Computed values

Q: What does r2SCAN+rVV10 give for Sb3Te (space group Cmcm)?
A: The electrons per atom (filled shells, Sb 5s) is 1.8, the band centre from the Fermi level (filled shells, Sb 5s) is -9.27 eV, the electrons per atom (filled shells, Sb 5p) is 3.1, the band centre from the Fermi level (filled shells, Sb 5p) is -3.27 eV, the electrons per atom (filled shells, Te 5s) is 1.9 and the band centre from the Fermi level (filled shells, Te 5s) is -11.74 eV.

Q: What does DFT (r2SCAN) give for LaPd2Zn4 (space group P42/mnm)?
A: The electrons per atom (filled shells, La 5d) is 2.5, the band centre from the Fermi level (filled shells, La 5d) is -2.77 eV, the electrons per atom (filled shells, La 4f) is 0.2, the band centre from the Fermi level (filled shells, La 4f) is -2.11 eV, the electrons per atom (filled shells, Pd 4d) is 9.5 and the band centre from the Fermi level (filled shells, Pd 4d) is -3.47 eV.

Q: What does DFT (r2SCAN) give for Y3Mg3IrCuZn (space group P-6)?
A: The electrons per atom (filled shells, Y 4d) is 2.4, the band centre from the Fermi level (filled shells, Y 4d) is -1.87 eV, the electrons per atom (filled shells, Ir 5d) is 8.3, the band centre from the Fermi level (filled shells, Ir 5d) is -2.57 eV, the electrons per atom (filled shells, Cu 3d) is 9.8 and the band centre from the Fermi level (filled shells, Cu 3d) is -3.16 eV.

Task: estimate the DFT (r2SCAN) result for Y2Ir3Sn5 (space group Cmc21).
Answer: electrons per atom (filled shells, Sn 5p) 2.6 and band centre from the Fermi level (filled shells, Sn 5p) -3.43 eV

Q: What does DFT (r2SCAN) give for ScZrTa2C4 (space group I4/mmm)?
A: The electrons per atom (filled shells, Sc 3d) is 1.9, the electrons per atom (filled shells, Zr 4d) is 2.8, the electrons per atom (filled shells, Ta 5d) is 3.6, the electrons per atom (filled shells, C 2p) is 3.4 and the band centre from the Fermi level (filled shells, C 2p) is -3.54 eV.

Task: estimate the DFT (r2SCAN) result for K4Mg3F10 (space group I4/mmm).
Answer: electrons per atom (filled shells, K 3p) 6.0, band centre from the valence band top (filled shells, K 3p) -9.38 eV, electrons per atom (filled shells, F 2p) 5.8 and band centre from the valence band top (filled shells, F 2p) -1.11 eV

Q: What does DFT (r2SCAN) give for Ca2Zn3GaGe4 (space group P-4m2)?
A: The electrons per atom (filled shells, Ge 4s) is 1.6, the band centre from the Fermi level (filled shells, Ge 4s) is -8.83 eV, the electrons per atom (filled shells, Ge 4p) is 3.6 and the band centre from the Fermi level (filled shells, Ge 4p) is -3.34 eV.

Task: estimate the DFT (r2SCAN) result for urusovite (CuAlO(AsO4)).
Answer: electrons per atom (filled shells, As 4p) 1.2, band centre from the valence band top (filled shells, As 4p) -5.66 eV, electrons per atom (filled shells, O 2p) 5.1 and band centre from the valence band top (filled shells, O 2p) -3.29 eV